Calculated properties

Crystal, Method, Bader charge on the adsorbate (net) [e], Δφ on adsorption at 1.58 nm² per adsorbate [eV], Maximum harmonic vibrational wavenumber of the adsorbate [cm^-1]
"C2 on the silicon-terminated PtSi(011) surface, Miller index referred to axes b < a < c", rev-vdW-DF2, -1.40, 0.07, 1820